gallium nitride (GaN), manganese substituting for gallium next to scandium substituting for gallium, charge 0, spin 2, about Cs symmetry, nucleus: Ga with 4 N at 1.93 to 1.96 Å, 3.22 Å from the atom with the most spin, mean of 2 alike by HSE06 => quadrupole coupling eQVzz/h of ⁶⁹Ga -7.07 MHz, field-gradient asymmetry η 0.25, net spin on the atom (in its Voronoi cell) 0.011 electrons, net s spin on the atom (in its PAW sphere) 0.004 electrons, net p spin on the atom (in its PAW sphere) 0.009 electrons, net d spin on the atom (in its PAW sphere) 0.001 electrons
O₂* dissociation to 2 O* on Ir(211) + 1.6 MeCp/nm², 1.82 nm² cell by optB88-vdW//rev-vdW-DF2 (remark: the same calculation in rev-vdW-DF2 missed its lab check on clean surfaces' barriers; any barrier to entering the layer is left out; no saddle was found on the path) => energy of the proposed path's top relative to the gas-phase reactant -2.69 eV